Calculations on Fe6WO12 (R-3, no. 148) with r²SCAN yield an incompressibility of 161 GPa.
Calculations on the (11-20) surface of C40 VSi2 (P6222) with r²SCAN yield a surface energy σ of 2.22 J m-2.
With r²SCAN, we obtain for DyFeC (P42/mmc) (remark: 4f moments left out) a magnetization M of 0.00 Bohr magnetons per atom.
With r²SCAN, we obtain for TiNbCrMnNi (Pm) a formation enthalpy of -0.11 eV per atom.
With r²SCAN, we obtain for Mn2VO5 (C2/c, no. 15) a largest local moment of 3.94 μB, a net magnetization of 0.00 T and an energy by which FM order is favored over the best competing order of -37 meV per magnetic atom.
With r²SCAN+rVV10, we obtain for SO (P2_1, no. 4) a density of 2.04 g/cm3, a formation energy with respect to competing phases of 9 meV atom⁻¹ and a cohesive energy per atom of 3.75 eV per atom.
With r²SCAN, we obtain for Cu4Ti3O8 (R-3m, no. 166) a volume of 11.7 Å^3/atom.
With r²SCAN, we obtain for rhombohedral BaCeO3 (R-3c) a magnetization M of 0.00 Bohr magnetons per atom.